Calculated properties

According to DFT (r2SCAN), BiMgIrO6 (space group P-31c, No. 163) has a 6s-projected electron count per Bi site in the occupied bands of 1.3, a centroid of the occupied Bi 6s PDOS (E_VBM = 0) of -8.88 eV, a 6p-projected electron count per Bi site in the occupied bands of 1.1, a centroid of the occupied Bi 6p PDOS (E_VBM = 0) of -4.86 eV, a 5d-projected electron count per Ir site in the occupied bands of 6.2 and a centroid of the occupied Ir 5d PDOS (E_VBM = 0) of -4.64 eV.